Simulation summary

Formula & Space group & Case & measured & Functional & Computed E$_g$ (direct) [eV] \\
\hline
bismuth oxide Bi$_2$O$_3$ & Fd-3m & +1% biaxial strain in the (111) plane & unstrained Bi2O3 (β, tetragonal, P-421c): band gap = 2.58 eV & rev-vdW-DF2 & 2.462 \\
Sb$_2$Te$_3$ & - & two-dimensional crystal & - & HSEsol & 1.121 \\
InAsO$_4$ & P3$_1$21 & - & - & HSE03 & 4.058 \\
magnesium zinc aluminum oxide MgZnAl$_4$O$_8$ & F-43m & -0.75% biaxial strain in the (111) plane & - & HSE06@PBE & 6.452 \\
ordered ZnS$_{0.5}$Se$_{0.5}$ & R3m & - & - & PBE0@PBE & 3.469 \\
MoSSe & - & two-dimensional crystal & - & PBEsol & 1.573 \\
InAl$_3$P$_2$As$_2$ & Pmm2 & at 0.5 GPa & - & PBE & 1.356 \\
HfZrO4 & Pc & - & - & PBE & 3.856 \\